Computed values

At the DFT (r2SCAN) level, a 2D sheet of MoSeTe shows a mean distance to the nearest neighbour of 2.611 Å, a height between the outermost atoms of 3.537 Å, a lattice constant a of 3.405 Å and a mean distance from the Mo site to its 6 nearest neighbours of 2.647 Å.
At the DFT-PBEsol level, HfWN2 (space group No. 156) (fixed TiWN2 cell) shows a mean distance to the nearest neighbour of 1.924 Å and a mean distance from the Hf site to its 4 nearest neighbours of 1.989 Å.
At the DFT (r2SCAN) level, Sc2In (space group P63/mmc) (-3.6% biaxial strain in the (10-10) plane, other dimensions held) shows a mean distance to the nearest neighbour of 2.910 Å, a shortest distance from In to its first shell of neighbours of 2.849 Å and a longest distance from In to its first shell of neighbours of 3.314 Å.
According to rev-vdW-DF2, SnHgS2 (space group No. 160) (fixed PbHgS2 cell) has a mean distance to the nearest neighbour of 2.629 Å and a mean distance from the Sn site to its 3 nearest neighbours of 2.753 Å.
At the DFT-PBEsol level, ordered In0.375Ga0.625N (space group No. 6) ((001) in-plane biaxial strain of +1.5%, no out-of-plane cell relaxation) shows a mean distance to the nearest neighbour of 1.999 Å, a shortest distance from In to its first shell of neighbours of 2.127 Å and a longest distance from In to its first shell of neighbours of 2.191 Å.
According to DFT (r2SCAN), a 2D sheet of La2GeBr2 (biaxial strain ε∥ = +1.6%) has a mean distance to the nearest neighbour of 3.105 Å, a height between the outermost atoms of 6.836 Å, a shortest distance from Br to its first shell of neighbours of 3.122 Å and a longest distance from Br to its first shell of neighbours of 3.122 Å.
At the rVV10 level, Ga2NBr (space group No. 156) (fixed Ga2NI cell) shows a mean distance to the nearest neighbour of 2.315 Å and a mean distance from the Br site to its first shell of neighbours of 3.154 Å.
According to DFT-PBEsol, NaH (space group No. 225) (uniaxial strain ∥ [001]: +2.4%, transverse dimensions constant) has a mean distance to the nearest neighbour of 2.396 Å, a shortest distance from Na to its first shell of neighbours of 2.396 Å and a longest distance from Na to its first shell of neighbours of 2.453 Å.
At the DFT-PBE level, Pb3S2Se (space group C2/m) (+1.5% shear strain between [001] and [010]) shows a mean distance to the nearest neighbour of 3.011 Å, a shortest distance from Se to its first shell of neighbours of 3.068 Å and a longest distance from Se to its first shell of neighbours of 3.112 Å.
According to DFT-PBE, ThCr2Si2-type BaRu2As2 ((001) in-plane biaxial strain of -2.25%, no out-of-plane cell relaxation) has a mean distance to the nearest neighbour of 2.617 Å, a shortest distance from Ba to its first shell of neighbours of 3.413 Å and a longest distance from Ba to its first shell of neighbours of 4.365 Å.
At the DFT-PBEsol level, CuGa (space group No. 221) shows a mean distance to the nearest neighbour of 2.603 Å, a lattice constant a of 3.006 Å and a mean distance from the Ga site to its 8 nearest neighbours of 2.603 Å.
According to DFT-PBE, NbAs2 (space group No. 139) (fixed NbSi2 cell) has a mean distance to the nearest neighbour of 2.689 Å and a mean distance from the As site to its 10 nearest neighbours of 2.712 Å.
At the DFT-PBEsol level, α-quartz SiO2 (space group No. 154) ((11-20) in-plane biaxial strain of +1.5%, no out-of-plane cell relaxation) shows a mean distance to the nearest neighbour of 1.617 Å, a shortest distance from Si to its first shell of neighbours of 1.617 Å and a longest distance from Si to its first shell of neighbours of 1.621 Å.
At the DFT (LDA) level, CoNiSi4 (space group C2/m) (+3% biaxial strain in the (001) plane, other dimensions held) shows a mean distance to the nearest neighbour of 2.322 Å, a shortest distance from Co to its first shell of neighbours of 2.297 Å and a longest distance from Co to its first shell of neighbours of 2.352 Å.
At the DFT-PBE level, YbMg2SbBi (space group No. 156) (uniaxial strain ∥ [0001]: -2.25%, transverse dimensions constant) shows a mean distance to the nearest neighbour of 2.962 Å and a shortest distance from Mg to its first shell of neighbours of 2.881 Å.
At the DFT-PBEsol level, TiTa2CN2 (space group No. 187) (fixed TiW2CN2 cell) shows a mean distance to the nearest neighbour of 2.153 Å and a mean distance from the Ta site to its 6 nearest neighbours of 2.188 Å.